{"formula": "CuTaO3", "sg": "R-3c", "xc": "r2SCAN meta-GGA", "ε_elec from r2SCAN": 8.17}
{"formula": "Ca2CuO3 (dicalcium cuprate)", "sg": "Immm", "xc": "r2SCAN+U", "mean free path at which the normalized cumulative κ_ph reaches 0.5 at room temperature in r²SCAN+U BTE calculations [nm]": 17.9, "relative weight of four-phonon processes in the scattering of heat-conducting phonons at room temperature (r2SCAN+U Boltzmann transport) [%]": 8.6}
{"formula": "GdScO3", "sg": "P63cm", "case": "temperature: 300, grain: 20", "xc": "Boltzmann equation in PBEsol", "PBEsol-BTE average phonon linewidth normalized by frequency at room temperature [%]": 1.72, "fraction of lattice thermal conductivity due to wave-like tunneling at room temperature from the Boltzmann transport equation with PBEsol [%]": 5.84}
{"formula": "TeSO5", "sg": "P-1", "case": "wavelength: 248, thickness: 2000, diameter: 80, bias: 5, gap: HSE06, bands: semilocal, shift: 0.38", "xc": "HSE06, with r2SCAN's spin-orbit correction and a shift set by hand", "remark": "with an input set by hand", "calculated photodiode band gap [eV]": 4.95}
{"formula": "MgZrO3 (magnesium zirconate)", "sg": "R-3", "case": "(01-15) surface plane", "xc": "r2SCAN meta-GGA", "surface energy σ [J/m²]": 1.27}
{"formula": "Na2CdSiO4", "sg": "I-42m", "xc": "r2SCAN meta-GGA", "static relative permittivity": 5.7}
{"formula": "Ba3Fe2TeO9", "sg": "P6_3mc", "xc": "r2SCAN+U", "formation energy [eV per atom]": -2.33}
{"formula": "ilmenite NiTiO3", "sg": "R-3", "case": "(0001) surface", "xc": "r2SCAN meta-GGA", "surface energy σ [J/m²]": 1.13}
{"formula": "Zn2SiTe4", "sg": "I-4", "xc": "HSEsol", "net magnetic moment μ [μ_B/atom]": 0.00}
{"formula": "Ga8O5(BO4)(BO3)3", "sg": "Cm", "xc": "r2SCAN meta-GGA", "mass per unit volume [g cm⁻³]": 4.35, "E_hull (compound itself excluded from the hull) [meV atom⁻¹]": 31, "E_coh per atom [eV per atom]": 5.51}
{"formula": "Zn3Mn9O16", "sg": "P-4m2", "xc": "HSE06, on the structure from r2SCAN", "electronic part of the relative permittivity (ε_el)": 4.57}
{"formula": "Be2Si2AsP3", "sg": "C2", "xc": "r2SCAN meta-GGA", "average volume per atom [Å3/atom]": 17.2}
{"formula": "CrGa2", "sg": "C2/c", "xc": "r2SCAN meta-GGA", "mass per unit volume [g cm⁻³]": 6.99, "E_hull (compound itself excluded from the hull) [meV atom⁻¹]": 86, "E_coh per atom [eV per atom]": 3.08, "DOS at the Fermi level [per eV per atom]": 0.31}
{"formula": "Th2CN", "sg": "R-3m", "xc": "time-dependent r2SCAN", "main EELS peak energy (TDDFT) [eV]": 31.8}
{"formula": "LiSn4Te7", "sg": "P-3m1", "xc": "r2SCAN+rVV10", "shear modulus G [GPa]": 14, "Young's modulus [GPa]": 37}
{"formula": "TmAgTe2 (10-12)", "sg": "P-3m1", "xc": "r2SCAN meta-GGA", "surface energy σ [J/m²]": 0.37}
{"formula": "Ti7TaN8", "sg": "Fm-3m", "xc": "r2SCAN meta-GGA", "net magnetic moment μ [μ_B/atom]": 0.00}
{"formula": "SrRu2", "sg": "Fd-3m", "xc": "r2SCAN meta-GGA", "average volume per atom [Å3/atom]": 19.4}
{"formula": "Pr2CdO2", "sg": "I4/mmm", "xc": "Meep, on r2SCAN", "wire-grid polarizer extinction ratio at 365 nm [dB]": 5.5, "optical transmission through the wire-grid polarizer (WGP) at 365 nm [%]": 79}
{"formula": "Ag2ZnIn2S5 (001)", "sg": "Cm", "xc": "r2SCAN meta-GGA", "remark": "may be polar", "surface energy σ [J/m²]": 0.48}
{"formula": "Rb2TeS", "sg": "Pnma", "xc": "phonons at Γ and the response to a field (r2SCAN)", "zero-frequency dielectric constant ε(0) given to AMSET": 9.0, "effective polar phonon energy [meV]": 17}
{"formula": "Hf4Co", "sg": "Cmcm", "xc": "r2SCAN meta-GGA", "mass per unit volume [g cm⁻³]": 12.87, "E_hull (compound itself excluded from the hull) [meV atom⁻¹]": 99, "E_coh per atom [eV per atom]": 6.10, "DOS at the Fermi level [per eV per atom]": 1.07}
{"formula": "TlSn2Se3", "sg": "P-3m1", "case": "spin-orbit: if heavy", "xc": "Ziman's formula (on r2SCAN's electron-phonon coupling, with PBEsol's spin-orbit correction)", "r2SCAN phonon-limited temperature coefficient of resistivity α at room temperature with any correction for spin-orbit coupling [% per K]": 0.339}
{"formula": "Cd3SbI2Cl", "sg": "Pm", "xc": "HSE06 hybrid DFT", "assured p-type complexity factor at the HSE06 level": 2.6, "assured valence-band density of states effective mass at the HSE06 level [m₀]": 0.69, "n-type Fermi surface complexity factor N_v*K* from HSE06": 1, "HSE06 conduction-band effective mass in the light-mass direction [m₀]": 0.19, "maximum eigenvalue of the electron effective mass tensor at the HSE06 level [m₀]": 0.26, "min[E_CB2(k) − E_CB1(k)] for k near the CBM (HSE06) [eV]": 0.52}